Calculated properties

| crystal | symmetry | case | method | remark | result |
|---|---|---|---|---|---|
| clean (110) surface of In0.5Ga0.5As | - | C atom (bonded to 3 H and N; one of 2 alike) of intact adsorbed SiMe3(NMe2), at a coverage of 0.69/nm² | r2SCAN+rVV10 | the alloy is an ordered stand-in | shortest bond length C-H 1.09 Å; longest bond length C-H 1.10 Å; bond length C-N 1.48 Å; height above the adsorbate-free surface's top heavy atom 1.6 Å |
| reactant complex of the gas-phase protolysis MoH2(EtCp)2 + HCOOH → MoH2(EtCp)(HCOO) + EtCpH | - | singlet; EtCpH: 1-ethylcyclopentadiene | PBE0-D3(BJ)//ωB97X-D3(BJ) | not checked against measurements | enthalpy at 298 K relative to the separated reactants -42.6 kJ/mol |
| monoclinic ZrO2 | P21/c | Si on Zr's site next to Si on Zr's site, charge +1, spin 1/2, about C1 symmetry, nucleus: Zr with 7 O at 2.04 to 2.37 Å, 2.16 Å from the atom with the most spin | PBEsol on HSE06 geometries | the isotropic part is numerically unsure by about 3 MHz; the isotropic part lacks core polarization | isotropic ⁹¹Zr hyperfine coupling a 7.54 MHz |
| reaction 5 Ti(N(CH3)2)2Cl2(g) + 3 SiCl4(g) + 6 H2(g) → Ti5Si3(s) + 10 CH3NCH2(g) + 22 HCl(g) | - | - | CCSD(T) with measured sublimation enthalpies and rev-vdW-DF2's formation energy of the solid | - | reaction enthalpy at 298 K 30.52 eV |